Simulation summary

According to r2SCAN meta-GGA, a neutral Te-site vacancy (site 1 of 2) in Y$_8$ZnTe$_4$Se$_3$ (R$\bar{3}$m, rhombohedral) (32-atom cell) has a mean outward relaxation of the nearest neighbours around the defect of -0.049 angstrom and a greatest distance moved by any host atom of 0.065 angstrom. According to r2SCAN meta-GGA, a neutral Pd vacancy (site 2 of 4) in Pd7Cu4In (P-1) (24-atom cell) has a mean outward relaxation of the nearest neighbours around the defect of -0.040 angstrom and a greatest distance moved by any host atom of 0.195 angstrom.